First-principles data

Formula, System, Method, Remark, Result
SiHCl2 on Si-terminated NbSi2(10-12) with 7.8 preadsorbed CH3 per nm², simulation cell of 1.53 nm² in the surface plane, rev-vdW-DF2, the surface itself rearranges; may include a further rebuilding of the surface, net Bader charge of the adsorbate -0.58 e; ΔΦ (after minus before adsorption) 0.73 eV; highest harmonic vibrational frequency of the adsorbate 2017 1/cm
InMe3 adsorbed on α-quartz SiO2(0001) with 9.7 F per nm², molecularly adsorbed at 0.70 per nm², r2SCAN+rVV10, -, net Bader charge of the adsorbate 0.04 e; change in vacuum level on adsorption -0.01 eV
Al(iPr-amd)Cl adsorbed on Al/Cu-terminated η2-CuAl(001) (axes b < c < a), "iPr-amd: N,N'-diisopropylacetamidinate", rev-vdW-DF2, -, net Bader charge of the adsorbate -1.11 e; work function shift on adsorption at 1 adsorbate per 1.48 nm² -0.27 eV; highest harmonic vibrational frequency of the adsorbate 3040 1/cm
AlCl3 adsorbed on Al-terminated RuAl(100) precovered with 22.3 Ru per nm², simulation cell of 1.07 nm² in the surface plane, rev-vdW-DF2, the surface itself rearranges; the layer rearranges into a lower form than its reference; an adsorbed state may be short-lived; it may split as it lands; the layer has a lower arrangement that the search missed; the layer is metastable, net Bader charge of the adsorbate 0.05 e; ΔΦ (after minus before adsorption) 0.35 eV; highest harmonic vibrational frequency of the adsorbate 518 1/cm
Al(CH3)2Cl adsorbed on Al-terminated Al3Ti(110) precovered with 8.6 Br per nm², simulation cell of 1.4 nm² in the surface plane, rev-vdW-DF2, the surface itself rearranges; the layer rearranges into a lower form than its reference; may include a further rebuilding of the surface, net Bader charge of the adsorbate -0.01 e; ΔΦ (after minus before adsorption) 0.20 eV; highest harmonic vibrational frequency of the adsorbate 3013 1/cm
adsorbed CH4 on clean NiO(100), molecularly adsorbed at 0.73 per nm², r2SCAN+rVV10, no Hubbard U, net Bader charge of the adsorbate 0.00 e; change in vacuum level on adsorption -0.11 eV; unsigned net spin moment of the adsorbate by Hirshfeld population analysis 0.01 μB
SiHI2 adsorbed on Si-terminated tetragonal MoSi2(112) precovered with 3.6 (Cp) per nm², simulation cell of 1.65 nm² in the surface plane, rev-vdW-DF2, "the layer rearranges into a higher form than its reference, and a lower one may exist; the search may have missed a lower arrangement of the layer", net Bader charge of the adsorbate -0.18 e; ΔΦ (after minus before adsorption) 0.15 eV; highest harmonic vibrational frequency of the adsorbate 2092 1/cm
NiCp(NO) adsorbed on Ni/Si-terminated NiSi(111) precovered with 4.3 I per nm², 1.16 nm² cell, rev-vdW-DF2, "the layer rearranges into a higher form than its reference, and a lower one may exist", net Bader charge of the adsorbate -1.96 e; ΔΦ (after minus before adsorption) -0.21 eV; highest harmonic vibrational frequency of the adsorbate 3157 1/cm
"Al(CH3O)Cl adsorbate on D0₂₃-type ZrAl3(110), Al termination", -, rev-vdW-DF2, -, net Bader charge of the adsorbate -0.65 e; work function shift on adsorption at 1 adsorbate per 1.47 nm² 0.04 eV; highest harmonic vibrational frequency of the adsorbate 3037 1/cm
"SiH2I2 on the Si-terminated TiSi2(111) slab (Strukturbericht C54, initial Br adatom density 8.8 per nm²)", simulation cell of 1.36 nm² in the surface plane, rev-vdW-DF2, the surface itself rearranges; the layer rearranges into a lower form than its reference; the layer has a lower arrangement that the search missed; the search may have missed a lower arrangement of the layer; may include a further rebuilding of the surface; the layer is metastable, net Bader charge of the adsorbate 0.03 e; ΔΦ (after minus before adsorption) 0.01 eV; highest harmonic vibrational frequency of the adsorbate 2199 1/cm
"WO2F adsorbed on the O-precovered (4.8 nm⁻²), Si-terminated (112) surface of tetragonal WSi2", simulation cell of 1.24 nm² in the surface plane, rev-vdW-DF2, the surface itself rearranges, net Bader charge of the adsorbate -1.58 e; ΔΦ (after minus before adsorption) 0.31 eV; highest harmonic vibrational frequency of the adsorbate 709 1/cm
"atomic Br on TaSi2(10-12), Si termination, precovered by 7.9 Br per nm²", simulation cell of 1.53 nm² in the surface plane, rev-vdW-DF2, "the surface itself rearranges; the layer rearranges into a higher form than its reference, and a lower one may exist; an adsorbed state may be short-lived; the layer has a lower arrangement that the search missed; may include a further rebuilding of the surface", net Bader charge of the adsorbate -0.55 e; ΔΦ (after minus before adsorption) -0.16 eV; highest harmonic vibrational frequency of the adsorbate 188 1/cm
Ru(dmpd)2 adsorbed on Ru(0001) precovered with 5.0 O per nm², "1.59 nm² cell, dmpd: 2,4-dimethylpentadienyl", rev-vdW-DF2, -, net Bader charge of the adsorbate 0.07 e; ΔΦ (after minus before adsorption) -1.50 eV; highest harmonic vibrational frequency of the adsorbate 3105 1/cm
Ir(hfac)(CO)2 adsorbed on Ir(111) precovered with 11.2 Al per nm², "1.61 nm² cell, hfac: hexafluoroacetylacetonate", rev-vdW-DF2, the surface itself rearranges; it may split as it lands; the search may have missed a lower arrangement of the layer, net Bader charge of the adsorbate -4.07 e; ΔΦ (after minus before adsorption) 0.29 eV; highest harmonic vibrational frequency of the adsorbate 3103 1/cm
Rh(MeCp)(chd) adsorbed on Rh(111) precovered with 10.2 H per nm², "1.57 nm² cell, chd: 1,3-cyclohexadiene", rev-vdW-DF2, -, net Bader charge of the adsorbate 0.27 e; ΔΦ (after minus before adsorption) -1.55 eV; highest harmonic vibrational frequency of the adsorbate 3129 1/cm
Mo(CO)6 on the (321) surface of molybdenum precovered with 10.8 hydrogen atoms per nm², simulation cell of 1.67 nm² in the surface plane, rev-vdW-DF2, it may split as it lands, net Bader charge of the adsorbate -3.34 e; ΔΦ (after minus before adsorption) 0.22 eV; highest harmonic vibrational frequency of the adsorbate 2036 1/cm
SiHCl3 on C-type (bixbyite) In2O3(111) after fluorination to 3.4 bridging F per square nanometre, molecularly adsorbed at 0.56 per nm², r2SCAN+rVV10, "at best metastable, as a reacted form is lower in r2SCAN+rVV10", net Bader charge of the adsorbate 0.22 e; change in vacuum level on adsorption 0.27 eV
N(CH3)2 adsorbed on Al-terminated Al3Ta(110) precovered with 17.2 Al per nm², 1.4 nm² cell, rev-vdW-DF2, -, net Bader charge of the adsorbate -0.93 e; ΔΦ (after minus before adsorption) -0.43 eV; highest harmonic vibrational frequency of the adsorbate 2992 1/cm
Ni(CH2CHCH2)Cp adsorbed on Si-terminated NiSi2(111) precovered with 5.2 H per nm², simulation cell of 1.15 nm² in the surface plane, rev-vdW-DF2, -, net Bader charge of the adsorbate -0.57 e; ΔΦ (after minus before adsorption) -0.80 eV; highest harmonic vibrational frequency of the adsorbate 3158 1/cm
HfH(cyclo[CCHCHCHCH]) adsorbed on Hf/N-terminated HfN(100), -, rev-vdW-DF2, -, net Bader charge of the adsorbate -0.55 e; work function shift on adsorption at 1 adsorbate per 1.03 nm² 0.54 eV; highest harmonic vibrational frequency of the adsorbate 3124 1/cm
SiCl3 adsorbed on Si-terminated Mo3Si(110) precovered with 8.9 O per nm², 1.35 nm² cell, rev-vdW-DF2, the layer has a lower arrangement that the search missed, net Bader charge of the adsorbate -0.09 e; ΔΦ (after minus before adsorption) 0.16 eV; highest harmonic vibrational frequency of the adsorbate 551 1/cm
NiCl2 adsorbed on Al/Ni-terminated NiAl(110) precovered with 22.4 Ni per nm², 0.94 nm² cell, rev-vdW-DF2, "the surface itself rearranges; the layer rearranges into a higher form than its reference, and a lower one may exist; an adsorbed state may be short-lived", net Bader charge of the adsorbate -0.60 e; ΔΦ (after minus before adsorption) 0.06 eV; highest harmonic vibrational frequency of the adsorbate 291 1/cm
CN on the Al/Co-terminated (110) surface of CoAl at an initial AlCl coverage of 6.6 nm⁻², simulation cell of 0.91 nm² in the surface plane, rev-vdW-DF2, an adsorbed state may be short-lived, net Bader charge of the adsorbate -0.97 e; ΔΦ (after minus before adsorption) 0.08 eV; highest harmonic vibrational frequency of the adsorbate 1834 1/cm
SiH3 adsorption on the Ru/Si-terminated CsCl-type RuSi(110) surface bearing 12.3 O per nm², simulation cell of 0.97 nm² in the surface plane, rev-vdW-DF2, the surface itself rearranges; the layer rearranges into a lower form than its reference; the search may have missed a lower arrangement of the layer; may include a further rebuilding of the surface, net Bader charge of the adsorbate 0.16 e; ΔΦ (after minus before adsorption) -0.11 eV; highest harmonic vibrational frequency of the adsorbate 2138 1/cm
CH3CHCHC adsorbed on the Al/Cu-terminated (101) surface of θ-CuAl2, -, rev-vdW-DF2, -, net Bader charge of the adsorbate -2.00 e; work function shift on adsorption at 1 adsorbate per 1.41 nm² -0.21 eV; highest harmonic vibrational frequency of the adsorbate 3004 1/cm
O3 adsorbed on bare InAs(110), "coverage 0.64 per nm², intact", r2SCAN+rVV10, "at best metastable, as a reacted form is lower in r2SCAN+rVV10; a bond of the surface opens", net Bader charge of the adsorbate -1.38 e; change in vacuum level on adsorption 0.16 eV
O* on Si-terminated IrSi(011) (b < a < c) pre-covered with 15.3 Si nm⁻², simulation cell of 1.57 nm² in the surface plane, rev-vdW-DF2, the layer is metastable, net Bader charge of the adsorbate -1.62 e; ΔΦ (after minus before adsorption) 0.05 eV; highest harmonic vibrational frequency of the adsorbate 593 1/cm
"SiHMe3 adsorbed on hydroxylated wurtzite ZnO(10-10), with 3.0 terminal OH, 3.0 bridging OH and 3.0 H2O per nm²", "coverage 0.75 per nm², intact", r2SCAN+rVV10, -, net Bader charge of the adsorbate 0.02 e; change in vacuum level on adsorption -0.18 eV
"Ti(NMe2)4 adsorbed on fluorinated rutile SnO2(110), with 4.7 terminal F and 4.7 bridging F per nm²", molecularly adsorbed at 0.78 per nm², r2SCAN+rVV10, "the gap nearly closes, so it's sensitive to the cell and method; at best metastable, as a reacted form is lower in r2SCAN+rVV10", net Bader charge of the adsorbate 1.11 e; change in vacuum level on adsorption -3.57 eV; unsigned net spin moment of the adsorbate by Hirshfeld population analysis 1.16 μB
SiH2I adsorbed on Si-terminated CoSi2(111) precovered with 5.4 Co per nm², 1.12 nm² cell, rev-vdW-DF2, -, net Bader charge of the adsorbate 0.06 e; ΔΦ (after minus before adsorption) 0.06 eV; highest harmonic vibrational frequency of the adsorbate 1480 1/cm
cyclo[CCHCHCHCH] adsorbed on Si-terminated MnP-type RhSi(011) (axes b < a < c) precovered with 15.2 Si per nm², simulation cell of 1.58 nm² in the surface plane, rev-vdW-DF2, -, net Bader charge of the adsorbate -1.27 e; ΔΦ (after minus before adsorption) -0.19 eV; highest harmonic vibrational frequency of the adsorbate 3133 1/cm
CH3CCHC(CH3)O adsorbed on the Al-terminated Ni2Al3(10-11) surface, -, rev-vdW-DF2, -, net Bader charge of the adsorbate -2.26 e; work function shift on adsorption at 1 adsorbate per 1.21 nm² -0.29 eV; highest harmonic vibrational frequency of the adsorbate 3043 1/cm